We ran LAK on r²SCAN geometries on an In atom (bonded to 6 O at 2.10 to 2.27 Å) in amorphous In-Ga oxide (In:Ga = 2:1) (defect-free, quenched sample 5) (remark: such values missed their lab check, which had only other elements; a learned potential made the glass) and found that its QCC C_Q for In-115 is 225 MHz.
When an In atom (neighbours O at 2.08, 2.23, 2.24, 2.28 and 2.38 Å; H at 1.76 Å; nearest metal In at 3.06 Å; 1.76 Å from the defect) at interstitial H (charge -1; as H on metal; nearest metals In at 1.8 Å, In at 1.9 Å, In at 2.1 Å, Zn at 3.1 Å and In at 3.4 Å) in amorphous In-Zn oxide (In:Zn = 5:1) is calculated with HSE06 on r²SCAN geometries (remark: such values missed their lab check, which had only other elements; a learned potential made the glass; the structure isn't a minimum in HSE06; usually not the lowest form at this charge), the QCC C_Q for In-115 is -344 MHz and the quadrupolar asymmetry is 0.28.